Task: estimate the transition-state theory on optB88-vdW//r2SCAN+rVV10 result for the reaction [C6H5S]* + HfCp(NMe2)3 → NMe2* + [C6H5S]Hf(C5H5)(NMe2)2 (HfCp(NMe2)3 = (cyclopentadienyl)tris(dimethylamido)hafnium) at a full inhibitor layer of benzenethiol (bound by PhSH + NH2* → C6H5S* + NH3; 3.4 per nm²) on a-Si3N4 slab terminated by NH2 (4.3 nm⁻²) and NH (4.3 nm⁻²) (1.16 nm² slab cell, gas phase at 10 Pa) (remark: not checked against measurements; from a constrained structure, not a true saddle; its edge-sharing tetrahedra may be unusually reactive; one patch of a glass that a learned potential made; the final products' energy is unknown; the slab has a lower form; with estimated vibrations).
Answer: lg(r_net / s⁻¹) per site, competing pathways excluded, T = 150 °C -61.3, lg(r_net / s⁻¹) per site, competing pathways excluded, T = 250 °C -50.4 and lg(r_net / s⁻¹) per site, competing pathways excluded, T = 350 °C -43.0

Task: estimate the ωB97M-V//ωB97X-D3(BJ) result for electron-impact ion-pair formation from gas-phase Se(SH) giving Se⁺ + SH⁻ (remark: not checked against measurements).
Answer: 0 K thermochemical threshold energy 10.13 eV

Task: estimate the harmonic transition-state theory on optB88-vdW//rev-vdW-DF2 result for the reaction Mo(C6H6)2* → Mo(cyclo[CCHCHCHCHCH])(C6H6)* + H* on Mo(110) precovered with 4.6 O per nm² (A = 1.75 nm²) (remark: the same calculation in rev-vdW-DF2 missed its lab check on clean surfaces' barriers; any barrier to entering the layer is left out; may be too fast, as any rise to the separated fragments isn't counted).
Answer: log₁₀ of the reaction probability per gas-surface collision at 300 °C, without blocking by the layer 0.0

Q: What does PBEsol give for zb-AlN:Gd with Gd on 8.33% of cation sites (zero external stress, random alloy modelled by one Al44Gd4N48 SQS) (remark: not checked against measurements)?
A: The lattice parameter a is 4.451 Å.

Task: estimate the PBEsol result for the twin boundary on (032) in the C54 phase of TiSi2 (cell setting with a < b < c) (remark: not checked against measurements).
Answer: GB energy 1.218 J m⁻²

Task: estimate the LDA result for a (110) superlattice of rutile TiO2 and HfO2 (1 and 3 cation planes in turn, stress-free, space group Pm, the ideal rutile cell's axes a ≤ b) (remark: the same calculation in PBEsol on the r2SCAN+rVV10 structure missed its lab check).
Answer: high-frequency dielectric constant along a 4.97, bb component of the electronic dielectric tensor 4.97 and high-frequency dielectric constant along c 5.64

Q: What does r2SCAN on r2SCAN+rVV10 geometries give for Al_Hf–V_O pair at the 180° (010) DW in polar o-phase HfO2 (Pca2_1) (with the tetragonal pattern reversed and the polar layers in register, which is locally Pbca, charge +1, defect at (0, 0, 0) and (0.25, -0.25, -0.25) of the non-polar parent's cell, 3-fold O site, one defect per 53 Å² of wall, wall moving with oxygen staying in its cation tetrahedron) (remark: not checked against measurements)?
A: The intrinsic domain-wall motion barrier (no defect) for the same wall area is 2.063 eV.

Q: What does r2SCAN+rVV10 give for the band of the O-H stretch of OH bonded to Si (2 modes per cell) at the reacting site before the step O-H* + SiMe3(NMe2) → O-SiMe2(NMe2)* + CH4 on a-SiO2 terminated by OH at an areal density of 4.1 nm⁻² (simulation cell of 1.5 nm²) (remark: such values missed their lab check in r2SCAN+rVV10; one small patch, and a learned potential made the glass)?
A: The ω_harm (lowest mode of the band) is 3831 cm^-1, the harmonic wave number of the uppermost mode in the band is 3861 cm^-1, the harmonic infrared absorption frequency for surface-normal polarisation is 3859 cm^-1 and the harmonic IR band position for light polarized parallel to the surface is 3835 cm^-1.